DFT results

compound	space group	functional	result
K3NpO2F5	I41/a	HSE06	calculated VBM–CBM gap 3.99 eV
HfFe4Sn	F-43m	r²SCAN	magnetisation μ0M 1.25 T; Fermi-level spin polarization -15 %
LaRuGe (lanthanum ruthenium germanide)	P4/nmm, No. 129	r²SCAN	principal EFG component Vzz at the La site -3.77 ×10²¹ V/m²; EFG asymmetry (La) 0.00; size of the La NMR quadrupolar coupling CQ 18.8 MHz; highest La NQR frequency 4.03 MHz; principal EFG component Vzz at the Ru site 2.18 ×10²¹ V/m²; EFG asymmetry (Ru) 0.00
Ba2TeSe5	Cm	r2SCAN+rVV10	density-of-states mass of conduction electrons 0.55 m0; conduction-band effective DOS at 300 K 1e+19 per cm³; energy separation to the next conduction band 0.20 eV; hole effective mass mp* 0.33 m0; hole DOS mass mdh 1.1 m0; valence band effective density of states Nv at 300 K 3e+19 per cm³
ordered V7W0.5Mo0.5	Cmmm, No. 65	r²SCAN	minimum V–V interatomic distance 2.54 Å; shortest V–Mo bond length 2.61 Å; shortest V–W bond length 2.62 Å
intermetallic YTaGa	P4/nmm, No. 129	r²SCAN	average Y Bader charge 1.59 e; average Ta Bader charge 0.11 e; average Ga Bader charge -1.70 e
intermetallic Lu2Ni2In	P4/mbm, No. 127	r²SCAN	L* (CIELAB colour) 80; a* coordinate in CIELAB color space -1; b* 3; chroma C* 4
Bi2PrO4I	P4/mmm, No. 123	r²SCAN	energy separation between the two highest valence bands 0.17 eV